First-principles data

* Sn2OH2 (space group #12), using the Sn2OF2 cell parameters: DFT-r2SCAN calculated VBM–CBM gap 0.4 eV
* Zr2TaVN4 (space group P3m1): DFT-PBEsol GH 141.8 GPa, Hill Young's modulus EH 366.6 GPa, second-order elastic constant C11 514.6 GPa, second-order elastic constant C12 152.4 GPa, second-order elastic constant C13 189.2 GPa, second-order elastic constant C33 563.5 GPa
* Zn2RhLa3 (space group #123): DFT-PBEsol density of states within about 0.4 eV of the Fermi energy 0.890 states/eV per atom, highest Γ-point phonon frequency of the simulation cell 132.7 cm⁻¹
* cubic double perovskite TaAlSr2O6, +1.2% [001] uniaxial strain: DFT-r2SCAN energy relative to the unstrained structure 1.306 meV atom⁻¹, uniaxial tensile stress (negative in compression) 2.899 GPa